Simulation summary

[TASK] an N vacancy near the interface of SiO2 on GaN(1-100), 0.5 Å into the GaN from interface 1 (remark: one site in one model; a metastable level in HSE06; the defect moves or rebonds away from this site; includes a wider rearrangement of the stack; the same calculation in HSE06 missed its lab check): (+3/+2) charge transition level above the VBM of GaN = 1.64 eV